Calculated properties

| crystal | space group | system | functional | remark | result |
|---|---|---|---|---|---|
| alpha-Al₂O₃ | R3̄c, rhombohedral | Ca–Mg complex (Ca_Al–Mg_Al), in its lowest form at each charge | r2SCAN | not checked against measurements | lowest principal value of the elastic dipole (positive if it expands the crystal) (charge 0) 23.5 eV; middle principal value of the elastic dipole (positive if it expands the crystal) (charge 0) 26.8 eV; highest principal value of the elastic dipole (positive if it expands the crystal) (charge 0) 35.9 eV |
| bare (010)-oriented β-Ga₂O₃ surface | - | surface O atom (bonded to Ga, and to Si of the adsorbate; 0.3 Å above the adsorbate-free surface's top heavy atom) beside reacted SiHCl3 (split into Cl2HSi (on Ga and O) and Cl (on Ga)), coverage 0.73 per nm² | r²SCAN on r²SCAN+rVV10 geometries | the surface is metastable, as it has a lower form; other products may be lower | Bader charge of O (ground state) -1.48 e; Bader charge of O (with the core hole, counting its charge) -0.87 e |
| amorphous InGaZnO4 | - | reaction Zn-O + NH3 → Zn-NH2 + H-O of one molecule with one Zn-O bond, at one 1.95 Å bond picked for a low transition state and for a low product, with the attacked Zn bonded to 4 O, and the leaving O to 2 Zn, 1 Ga and 1 In at angles of 90°, 104° and 157° to the bond | PBE0-D3(BJ) on r²SCAN+rVV10 geometries | a learned potential made the glass | calculated gap of the cell at Γ (before the molecule comes) 3.34 eV; calculated gap of the cell at Γ (with the molecule beside it, before it reacts) 3.43 eV |
| GaN | P6₃mc, hexagonal | Y substituting for Ga at an a-type threading edge dislocation (TED), Burgers vector 1/3⟨11-20⟩, line along [0001], glide plane (1-100), core structure: 5/7 ring, one defect per 10.4 Å of line | r2SCAN | - | distance from Y to its nearest atom (in the bulk, charge 0) 2.18 Å; Löwdin charge of Y (in the bulk, charge 0) 1.07 e; relaxation volume (in the bulk, charge 0) 11.4 Å³ |
| gaseous BCl2(NCO) | - | name: dichloro(isocyanato)borane | binary-encounter-Bethe (BEB) theory on G0W0 levels//ωB97X-D3(BJ) | not checked against measurements | total electron-impact ionization cross section at 12 eV 0.0177 Å²; total electron-impact ionization cross section at 15 eV 1.10 Å²; total electron-impact ionization cross section at 20 eV 3.71 Å²; total electron-impact ionization cross section at 30 eV 7.78 Å²; total electron-impact ionization cross section at 50 eV 11.4 Å²; total electron-impact ionization cross section at 70 eV 12.3 Å² |
| NH₂NH* on Ru(101̄5) at an acac precoverage of 1.8 nm⁻² | - | 1.69 nm² cell, acac: acetylacetonate | optB88-vdW//rev-vdW-DF2 | the same calculation in rev-vdW-DF2 missed its lab check on clean surfaces; the clean surface's cell may differ in width | change in adsorption energy from the clean surface (positive if weaker) -0.04 eV |
| cleavage of the Sn–O bond by H₃PO₄ in water for the Sn(OH)₃-OSn(OH)₃ cluster model of SnO₂ | - | 1 further explicit water, etchant at 1 mol/L, a path on which the metal first binds the new group | r²SCAN-D4/SMD//B3LYP-D4 | this method missed its lab check; rough, as its top isn't a saddle; the metal has fewer neighbors than in many solids, so may react far more easily than its film; the metal may hold too few waters; ωB97M-V's barriers on metals are below measured ones; forms with a further bridge, which can be much lower, were left out | Gibbs energy barrier at 25 °C (largest rise from the reactants or any minimum reached first, even off the path) 48.7 kJ/mol; log10 of the Eyring rate per bond in s⁻¹ (25 °C, 1 mol/L of etchant) 4.3 |
| an extra Mn atom in amorphous Si2N2O | - | charge 0, mean over cells | PBEsol on r²SCAN geometries | not checked against measurements; a learned potential made the glass; charge or spin leaves the guest in some cells; an electronic state is unsure; the guest binds to a flaw of the glass in some cells; the glass settles at the lowest site, which raises the barrier | barrier to migrate 10 Å from its lowest site 2.92 eV |
| RP Ba₄Hf₃O₁₀ | - | (001) film at +2% biaxial strain, space group Cmce, the ideal Ruddlesden-Popper cell's axes a ≤ b | PBEsol | the same calculation in r2SCAN+rVV10 missed its lab check; functionals give different space groups; r2SCAN+rVV10 missed a lab check of how strain shifts anatase's soft mode | soft-mode frequency along a 78 cm-1; soft-mode frequency along b 78 cm-1; soft-mode frequency along c 109 cm-1; soft-mode share of the ionic permittivity along a 0.40; soft-mode share of the ionic permittivity along b 0.40; soft-mode share of the ionic permittivity along c 0.24 |
| 4H-SiC | - | Zn incorporated on the Si sublattice, on the hexagonal site of Si, net spin 1 μB at charge -1 and 0 μB at charge -2 | HISS | - | mass-weighted displacement ΔQ between the charge states (-1/-2) 1.24 amu^½ Å; largest displacement of an atom between the charge states (-1/-2) 0.12 Å |
| bare Cu(111) | - | surface Cu atom (bonded to 9 Cu, and to Si and Br of the adsorbate; 0.1 Å above the adsorbate-free surface's top heavy atom) beside reacted SiH2Br2 (split into BrH2Si (on Cu) and Br (on Cu)), coverage 1.14 per nm² | r²SCAN on r²SCAN+rVV10 geometries | other products may be lower | Bader charge of Cu (ground state) 0.05 e; Bader charge of Cu (with the core hole, counting its charge) 0.57 e |
| regular La–O bond near the interface between amorphous HfO₂ and amorphous La₂O₃ on top of it | - | 0.9 Å into the amorphous HfO2 from interface 1, total charge 0, reaction: La-O + H2 → La-H + H-O | r²SCAN+rVV10 + transition-state theory with a kT/h prefactor | one path at one site in one model; the H2 is bound to the site; not checked against measurements | log10 of the zero-point-corrected forward rate per second (at 125 °C) 7.5; log10 of the zero-point-corrected forward rate per second (at 400 °C) 9.9; log10 of the zero-point-corrected reverse rate per second (at 125 °C) 10.2; log10 of the zero-point-corrected reverse rate per second (at 400 °C) 11.5 |
| the reaction NiCp(NO)* → Ni(cyclo[CCHCHCHCH])(NO)* + H* on Ni/Si-terminated NiSi(111) precovered with 5.2 Cl per nm² | - | 1.16 nm² cell | optB88-vdW//rev-vdW-DF2 | the same calculation in rev-vdW-DF2 missed its lab check on clean surfaces' barriers; the barrier may be too high, as the path starts above the reactants' lowest state; the layer rearranges into a higher form than its reference, and a lower one may exist; the search may have missed a lower arrangement of the layer | energy of the transition state relative to the gas-phase reactant 0.55 eV; energy of the transition state less that on the clean surface, both relative to the gas 1.65 eV |
| reaction PtCl2(CO)2* → PtCl2(CO)* + CO* on Si-terminated PtSi(011) (axes b < a < c) precovered with 3.8 CH3 per nm² | - | 1.58 nm² cell | r²SCAN+rVV10//rev-vdW-DF2 | the same calculation in rev-vdW-DF2 missed its lab check on clean surfaces' barriers; only an estimate, as no saddle converged; further bonds break past the saddle | energy of the transition state relative to the gas-phase reactant -1.92 eV |
| H interstitial near the amorphous ZrO₂/amorphous Al₂O₃ interface | - | 4.7 Å into the amorphous Al2O3 from interface 2, bonded to 1 O at charge +1, bonded to 2 Al at charge -1, Fermi level at the VBM of amorphous ZrO2, against H2 molecules | HSE06 | one site in one model; not checked against measurements | formation energy (charge 0) 2.44 eV; formation energy (charge -1) 4.67 eV |
| the aqueous equilibrium [WO2(C2HO4)(C2H2O4)(OH)(H2O)] + C2H2O4 ⇌ [WO2(C2HO4)2(C2H2O4)(H2O)] + H2O | - | ligand, in any protonation state: oxalate | r²SCAN-D4/SMD//B3LYP-D4 with 12 explicit outer waters | not checked against measurements, and ωB97M-V/SMD's mean absolute error on binding constants is 2.5 log units; a species may have a lower form | log10 of the equilibrium constant at 25 °C -3.3 |
| the aqueous oxidation of the Si-H bond of Si-H at a corner of a ten-atom cage cut from silicon and capped with H, as on a (111) face (a cluster model of silicon) by H2O2 with HCl | - | 3 further explicit waters, etchant at 1 mol/L, its parts already together, one-step oxidation | r²SCAN-D4/SMD//B3LYP-D4 | this method missed its lab check; B3LYP-D4 and ωB97M-V disagree, so the saddle may be misplaced | Gibbs energy barrier at 25 °C (largest rise from the reactants or any minimum reached first) 81.0 kJ/mol; log10 of the Eyring rate per bond in s⁻¹ (25 °C, 1 mol/L of preassociated etchant) -1.4 |
| gas-phase protolysis Ru(Me-amd)2(CO)2 + HN(CH3)2 → Ru(N(CH3)2)(Me-amd)(CO)2 + HMe-amd | - | HMe-amd: N,N'-dimethylacetamidine, Me-amd: N,N'-dimethylacetamidinate | ωB97X-D3(BJ) | - | H-N distance (new bond in the second product) 1.00 Å; H-N Mayer bond order (new bond in the second product) 0.97 |
| an O vacancy near the interface of Al2O3 on cation-terminated In0.5Ga0.5As(001) | - | 5.8 Å into the amorphous Al2O3 from interface 1, the upper cation-terminated (001) face of In0.5Ga0.5As against Al2O3, total charge 0, reaction: the O vacancy + H2 → 2 H on its cations | HSE06 | one path at one site in one model; not checked against measurements | forward barrier 0.10 eV; reverse barrier 1.97 eV; reaction energy (final less initial state) -1.87 eV |
| Al3Sc | Pm-3m | randomly placed Ge atoms on Al sites, 2.9 per 100 lattice sites, or 4% of the Al sites | PBEsol | - | shortest distance from Ge to the nearest Ge 3.06 Å; shortest distance from Ge to the nearest Sc 2.79 Å; shortest distance from Ge to the nearest Al 2.83 Å; shortest distance from Sc to the nearest Sc 3.89 Å; shortest distance from Sc to the nearest Al 2.84 Å; shortest distance from Al to the nearest Al 2.81 Å |
| (100) HfF₄ | - | ligand transfer F* + CH3COOH → CH3COO* + HF, which hands CH3COO to a top Hf atom (originally bonded to 6 F), 1.52 nm² cell | r²SCAN+rVV10 | - | O-Hf distance at the transition state (a bond that the reaction forms) 2.16 Å; H-F distance at the transition state (a bond that the reaction forms) 1.06 Å; H-O distance at the transition state (a bond that the reaction breaks) 1.32 Å; F-Hf distance at the transition state (a bond that the reaction breaks) 2.13 Å; lower bound on the transition state's imaginary frequency 328 cm-1 |
| α-quartz SiO2(0001) with 9.7 geminal silanols per nm², then modified (OH replaced by Cl: 9.7 per nm²) | - | recoil ejection of SiCl3 from the surface, kick along the outward normal to the group SiCl3 as a whole, which has 1 Si-O bond to the surface and whose Si lies 1.94 Å below the highest atom, 1.44 nm² cell at 0 K, one trajectory after a recoil of 15.58 eV | r²SCAN molecular dynamics | - | greatest force pulling the SiCl3 back 6.39 eV/Å; rise of the SiCl3 at the greatest force 1.45 Å; angle of its flight from the normal (as the SiCl3 comes clear) 32 degrees; kinetic energy of its lateral motion (as the SiCl3 comes clear) 0.35 eV; kinetic energy of its rotation and vibration (as the SiCl3 comes clear) 0.88 eV; kinetic energy of the slab (as the SiCl3 comes clear) 4.84 eV |
| conversion of the ring species cyclo[C(O)CCH₂CHCCCH₂CH₂]* to cyclo[C(O)CCHCHCCCH₂CH₂]* with release of H* onto Ir(100) | - | - | rev-vdW-DF2 | this method missed its lab check | activation barrier from the adsorbed reactant 0.69 eV |
| an O vacancy near the interface of SiO2 on Si3N4 (model 2) | - | 0.6 Å into the amorphous SiO2 from interface 1, at a site bonded to 2 Si | r2SCAN | one site in one model; a metastable level in HSE06; the same calculation in HSE06 missed its lab check | transition level above valence band of amorphous Si3N4 (+2/+1) 0.12 eV; transition level above valence band of amorphous Si3N4 (+1/0) 0.08 eV |